{"compound": "ZnRhRuSb", "space_group": "#216", "method": "DFT-HSE06", "calculated band gap including spin-orbit coupling [eV]": 0.00}
{"compound": "YCu2Ga5", "space_group": "Immm", "method": "DFT-r2SCAN", "second-order elastic constant C44 [GPa]": 50.3, "second-order elastic constant C55 [GPa]": 33.0, "second-order elastic constant C66 [GPa]": 47.8}
{"compound": "W2Zn2SrRa3O12", "space_group": "#160", "method": "DFT-r2SCAN", "average atomic basin volume of radium from Bader analysis [Å^3]": 23.2, "average atomic basin volume of strontium from Bader analysis [Å^3]": 16.9, "average atomic basin volume of zinc from Bader analysis [Å^3]": 9.0, "average atomic basin volume of tungsten from Bader analysis [Å^3]": 8.5, "average atomic basin volume of oxygen from Bader analysis [Å^3]": 12.6}
{"compound": "Ga2Mg3Se6", "space_group": "#146", "method": "r²SCAN+rVV10", "band-gap shift per unit pressure [meV/GPa]": 50.0, "calculated dE_g/d ln V [eV]": -1.85, "calculated V(∂Eg^dir/∂V) [eV]": -1.85, "bulk modulus (K) [GPa]": 37.0}
{"compound": "Mg2SiO4", "space_group": "#36", "method": "GW (G₀W₀@r²SCAN)", "calculated bandgap [eV]": 8.3, "experiment": "Mg2SiO4 (forsterite, Pnma): band gap = 8.7 eV (300 K, normal-incidence specular reflectance)"}
{"compound": "CdNi4Li", "space_group": "#216", "method": "DFT-r2SCAN", "interband part of Im ε(ω) at a photon energy of 0.5 eV": 127, "interband part of Im ε(ω) at a photon energy of 0.75 eV": 73, "interband part of Im ε(ω) at a photon energy of 1 eV": 41, "interband part of Im ε(ω) at a photon energy of 1.25 eV": 32, "interband part of Im ε(ω) at a photon energy of 1.5 eV": 21, "interband part of Im ε(ω) at a photon energy of 2 eV": 18}
{"compound": "(H3O)C2O2Cl3·5H2O", "space_group": "#2", "method": "r²SCAN+rVV10 shifted to the HSE06 gap", "n(589 nm) at 14° from the b axis": 1.54, "refractive index (589 nm, 21° from c)": 1.56, "index of refraction at 589 nm along a principal axis tilted 14° from a": 1.62}
{"compound": "Y4RhGa12", "space_group": "Im-3m", "method": "DFT-r2SCAN", "formation energy from the elements [eV per atom]": -0.7}
{"compound": "AuSrBaSi3", "space_group": "#69", "method": "DFT-r2SCAN", "optical absorption per unit volume of a small spherical particle in water between 400 and 700 nm [μm²/μm³]": 11, "optical absorption per unit volume of a small spherical particle in water between 700 and 1350 nm [μm²/μm³]": 5.6}
{"compound": "RbCO2F", "space_group": "#11", "method": "DFT-HSE06", "calculated bandgap [eV]": 7.0}
{"compound": "CrNaCs2I6", "space_group": "#164", "method": "r²SCAN+U+rVV10", "electron effective mass in the ab plane [m0]": 1.4}
{"compound": "KNaRuF6", "space_group": "P-31c", "method": "DFT-r2SCAN", "nearest-neighbour bond length d(Ru–F) [angstrom]": 1.93, "nearest-neighbour bond length d(Na–F) [angstrom]": 2.30, "nearest-neighbour bond length d(K–F) [angstrom]": 2.65}
{"compound": "Ag2HoGdO4", "space_group": "#164", "method": "DFT-r2SCAN", "splitting between the top valence band and the next same-spin band [eV]": 0.00}
{"compound": "HgAg2I4", "space_group": "#111", "method": "r²SCAN+rVV10 shifted to the HSE06 gap", "real part of the refractive index at 589 nm with the electric field perpendicular to c": 2.57, "index of refraction along c at a wavelength of 589 nm": 2.56}
{"compound": "SnZn3Na2P4", "space_group": "#8", "method": "r²SCAN shifted to the HSE06 gap", "refractive index at 589 nm normal to the bc plane": 3.17, "refractive index for 589 nm light polarised parallel to the b-axis": 3.28, "index of refraction along c at a wavelength of 589 nm": 3.43}
{"compound": "Ca2Pd2Sn", "space_group": "Fdd2", "method": "DFT-r2SCAN", "nearest-neighbour bond length d(Pd–Sn) [angstrom]": 2.64, "nearest-neighbour bond length d(Ca–Pd) [angstrom]": 3.04}
{"compound": "Zn4VTi3", "space_group": "#47", "method": "DFT-r2SCAN", "remark": "metallic, and in good metals electrons carry most of the heat", "Pugh's ductility index (B/G)": 1.72, "longitudinal speed of sound [km/s]": 5.67, "transverse speed of sound [km/s]": 3.25, "average speed of sound [km/s]": 3.61, "Debye temperature θD [K]": 436, "minimum lattice thermal conductivity [W/(m K)]": 1.1}
{"compound": "IrMg5", "space_group": "#12", "method": "DFT-r2SCAN", "Fermi-level density of states [per eV per atom]": 0.30}
{"compound": "Al2AgCa", "space_group": "#166", "method": "DFT-r2SCAN", "ε1 at 633 nm": -8.3, "ε2 at 633 nm": 19}
{"compound": "Sr3NiInO6", "space_group": "C2/c", "method": "r²SCAN+U", "magnetization M [μ_B/atom]": 0.1}
{"compound": "InMnNb6", "space_group": "#200", "method": "DFT-r2SCAN", "Nb local moment [μ_B]": -0.27, "Mn local moment [μ_B]": 3.38}
{"compound": "beta-AgVO3", "space_group": "C2/m", "method": "r²SCAN shifted to the HSE06 gap", "long-wavelength index of refraction": 2.31, "electronic dielectric constant": 5.32, "refractive index at 589 nm": 2.43, "double refraction at long wavelengths": 0.164, "birefringence at 589 nm": 0.206, "V-number": 13}
{"compound": "TlNa2RbBr6", "space_group": "#146", "method": "DFT-HSE06", "calculated bandgap [eV]": 2.7}
{"compound": "VSrF7", "space_group": "#11", "method": "DFT-r2SCAN", "Pugh's ductility index (B/G)": 1.96, "longitudinal speed of sound [km/s]": 4.84, "transverse speed of sound [km/s]": 2.67, "average speed of sound [km/s]": 2.97, "Debye temperature θD [K]": 384, "minimum lattice thermal conductivity [W/(m K)]": 1.1}
{"compound": "Ag2SeO3", "space_group": "#14", "method": "DFT-r2SCAN", "nearest-neighbour bond length d(Se–O) [angstrom]": 1.71, "nearest-neighbour bond length d(Ag–O) [angstrom]": 2.31}
{"compound": "BiInPd2", "space_group": "#123", "method": "DFT-r2SCAN", "cell volume per atom [Å³ per atom]": 20}
{"compound": "CoAuSe2", "space_group": "P63/mmc", "method": "DFT-r2SCAN", "electric field gradient Vzz at Co [×10²¹ V/m²]": 4.19, "quadrupole asymmetry parameter for cobalt": 0.00, "magnitude of CQ(Co) [MHz]": 42.5, "highest NQR transition frequency for Co [MHz]": 9.12, "electric field gradient Vzz at Se [×10²¹ V/m²]": 9.93, "quadrupole asymmetry parameter for selenium": 0.00}
{"compound": "GdK3P2", "space_group": "#72", "method": "r²SCAN+rVV10", "centroid of the occupied P 3p PDOS (E_VBM = 0) [eV]": -0.89}
{"compound": "C20H13Cl2N3", "space_group": "#2", "method": "r²SCAN+rVV10", "avg. Bader charge (C) [e]": 0.12, "avg. Bader charge (H) [e]": 0.08, "avg. Bader charge (N) [e]": -0.95, "avg. Bader charge (Cl) [e]": -0.25}
{"compound": "GaLaSi", "space_group": "#156", "method": "DFT-r2SCAN", "reflectance at 450 nm [%]": 42, "reflectance at 550 nm [%]": 49, "reflectance at 633 nm [%]": 52, "reflectance at 650 nm [%]": 52}
{"compound": "Zn3Cu2Pd2", "space_group": "#12", "method": "DFT-r2SCAN", "per-atom electron population of the occupied Pd(4d) states": 9.6, "Pd 4d-band center vs. EF (occupied states) [eV]": -3.26, "per-atom electron population of the occupied Cu(3d) states": 9.8, "Cu 3d-band center vs. EF (occupied states) [eV]": -2.96, "per-atom electron population of the occupied Zn(3d) states": 10, "Zn 3d-band center vs. EF (occupied states) [eV]": -7.51}
{"compound": "WFeNdNaO6", "space_group": "#4", "method": "r²SCAN+U", "mean Fe spin moment together with the spin it induces in its surroundings [μ_B]": 4}